First-principles data

one-shot HSE06 on r2SCAN+rVV10 orbitals and geometries run on slab model of the orthorhombic Pca21 Hf0.5Zr0.5O2 (100) surface (free-standing, 6 cation layers), polar axis c, Hf and Zr in alternate planes, 1×2 cell, bare, doped with 1 Be for Hf and 1 O vacancy per 51 Å² cell, dopants in the outermost cation layer at the face with the lower vacuum level before doping (remark: the same calculation in r2SCAN+rVV10 missed its lab check; the doped film is only metastable with the dopants in the middle; includes a rearrangement of a face with the dopants in the middle) finished: segregation energy per Be atom from the film center, negative if favored = -2.895 eV per Be
PBEsol on r2SCAN+rVV10 geometries run on substrate-free TiO2 film (tetragonal rutile, P42/mnm) with (110) orientation and 6 layers of cations, 2×1 cell, bare, doped with 1 Be for Ti and 1 O vacancy per 38 Å² cell, dopants in the second cation layer (remark: the same calculation in r2SCAN+rVV10 missed its lab check) finished: segregation energy per Be atom from the film center, negative if favored = 0.245 eV per Be